{"formula": "hexagonal Ta2B2N", "sg": "P-6m2", "xc": "DFT-PBEsol", "shear modulus G [GPa]": 208, "E-modulus [GPa]": 516}
{"formula": "tetragonal CoNi4Zn2Si8", "sg": "I4/m", "xc": "DFT-r2SCAN", "shear modulus G [GPa]": 55, "E-modulus [GPa]": 149}
{"formula": "2H-molybdenum(IV) sulfide", "sg": "P63/mmc", "xc": "r2SCAN+rVV10", "shear modulus G [GPa]": 39, "E-modulus [GPa]": 96, "measured": "Young's modulus = 330 GPa (suspended thin sheets, average)"}
{"formula": "monoclinic Zn2Al2SbAsTe2", "sg": "P21", "xc": "DFT-r2SCAN", "shear modulus G [GPa]": 31, "E-modulus [GPa]": 78}
{"formula": "triclinic Al7O3(PO4)5", "sg": "P1", "xc": "DFT-r2SCAN", "shear modulus G [GPa]": 28, "E-modulus [GPa]": 69}
{"formula": "rhombohedral WP6F18", "sg": "R-3", "xc": "r2SCAN+rVV10", "shear modulus G [GPa]": 7, "E-modulus [GPa]": 17}
{"formula": "FeSO4", "sg": "Pnma", "xc": "r2SCAN+U", "shear modulus G [GPa]": 40, "E-modulus [GPa]": 102}
{"formula": "monoclinic Ca2OBr2", "sg": "P21/m", "xc": "DFT-r2SCAN", "shear modulus G [GPa]": 11, "E-modulus [GPa]": 29}
{"formula": "Ca2Bi2Te5", "sg": "P-3m1", "xc": "r2SCAN+rVV10", "shear modulus G [GPa]": 20, "E-modulus [GPa]": 51}
{"formula": "orthorhombic Ba6SrYb2Al6O18", "sg": "Pnnm", "xc": "DFT-r2SCAN", "shear modulus G [GPa]": 53, "E-modulus [GPa]": 135}
{"formula": "orthorhombic LiMg3Pd3GeSb2", "sg": "Imm2", "xc": "r2SCAN+rVV10", "shear modulus G [GPa]": 35, "E-modulus [GPa]": 93}
{"formula": "infinite-layer CaCuO2", "xc": "r2SCAN+U", "shear modulus G [GPa]": 74, "E-modulus [GPa]": 189}
{"formula": "cubic Ba2Si3O6(TeO3)2", "sg": "P213", "xc": "DFT-r2SCAN", "shear modulus G [GPa]": 47, "E-modulus [GPa]": 118}
{"formula": "monoclinic IrAl4", "sg": "C2/m", "xc": "DFT-r2SCAN", "shear modulus G [GPa]": 54, "E-modulus [GPa]": 141}
{"formula": "orthorhombic In4Te2S", "sg": "Pnnm", "xc": "r2SCAN+rVV10", "shear modulus G [GPa]": 15, "E-modulus [GPa]": 39}
{"formula": "cubic ReRuSi2", "sg": "Fm-3m", "xc": "DFT-PBEsol", "shear modulus G [GPa]": 107, "E-modulus [GPa]": 285}